Q: What does HSE06 ΔSCF on r2SCAN+rVV10 geometries give for a surface Zn atom (bonded to 4 O; 1.2 Å below the adsorbate-free surface's top heavy atom) beside intact adsorbed pyridine on hydroxylated wurtzite ZnO(0001), with 5.6 bridging OH per nm² (coverage 0.92 per nm²) (remark: the slab has an unscreened polarization field; the slab's own field lowers the top's lines by roughly 0.2 eV against the substrate's; a bond of the surface opens)?
A: The binding energy offset of the zinc 2p3/2 photoemission peak from the substrate's own peak is 0.47 eV.